Simulation summary

According to DFT (LDA), a two-dimensional structure of zirconium(IV) oxide has a computed VBM–CBM gap of 4.56 eV.
At the DFT-HSE06 level, Cd2SeTe (P3m1) (-0.8% equibiaxial strain in (0001)) shows a computed VBM–CBM gap of 1.13 eV.
At the r2SCAN+rVV10 level, Cu3Bi3Sn2 (P4mm) shows a computed VBM–CBM gap of 0.00 eV.
According to DFT-PBEsol, a two-dimensional structure of BiNbSe4 (+1.5% in-plane uniaxial strain perpendicular to the shortest lattice vector) has a computed VBM–CBM gap of 0.00 eV.
According to PBE0@PBE, SrPbZr2O6 (I-42m) (+3% uniaxial strain along [100], other dimensions held) has a computed VBM–CBM gap of 5.37 eV.
According to PBE0, Cs2PbSnBr6 (P4/mmm) (-2.4% equibiaxial strain in (110)) has a computed VBM–CBM gap of 2.24 eV.
According to DFT-HSE06, zinc blende hafnium(IV) carbide (F-43m) has a computed VBM–CBM gap of 0.92 eV.
According to DFT-r2SCAN, Zn6GaAl3O12 (Cm) (+1% equibiaxial strain in (001)) has a computed VBM–CBM gap of 1.99 eV.